According to ωB97M-V/SMD//B3LYP-D4, the intermediate in the aqueous oxidation of the Si-Ge bond of SiH2(GeH3)-GeH3 (a cluster model of SiGe) by H2O2 with NH3 (3 further explicit waters, etchant at 1 mol/L, its parts already together, multistep oxidation; at this point: adduct) has a Wiberg bond order between the central Si and the leaving Ge of 0.92, an IAO charge on the central Si atom of 0.57 e, an IAO charge q(Ge) of the leaving atom of 0.15 e and a Wiberg bond index (WBI) for the new Si-O bond of 0.37.

At the ωB97M-V/SMD//B3LYP-D4 level, the first transition state in the aqueous oxidation of the Si-Ge bond of SiH(GeH3)(OH)-GeH3 (a cluster model of SiGe) by HO2⁻ (3 further explicit waters, etchant at 1 mol/L, multistep oxidation; at this point: Si-O forms) shows a Wiberg bond order between the central Si and the leaving Ge of 0.93, an IAO charge on the central Si atom of 0.79 e, an IAO charge q(Ge) of the leaving atom of 0.17 e and a WBI of the forming Si–O bond of 0.16.

According to ωB97M-V/SMD//B3LYP-D4, the SiHF₂-GeH₃ cluster model of SiGe at the third transition state of silicon–germanium bond scission by HF₂⁻ in water (3 further explicit waters, etchant at 1 mol/L, associative path; at this point: Si-Ge breaks) has a Wiberg bond order between the central Si and the leaving Ge of 0.19, an IAO charge on the central Si atom of 1.74 e and an IAO charge q(Ge) of the leaving atom of -0.32 e.

According to ωB97M-V/SMD//B3LYP-D4, the second transition state in the aqueous cleavage of the Si-Ge bond of SiF3-GeH3 (a cluster model of SiGe) by water (3 further explicit waters, in pure water, associative path; at this point: Si-Ge breaks and 2 H transfers) has a Wiberg bond order between the central Si and the leaving Ge of 0.18, an IAO charge on the central Si atom of 2.06 e and an IAO charge q(Ge) of the leaving atom of -0.34 e.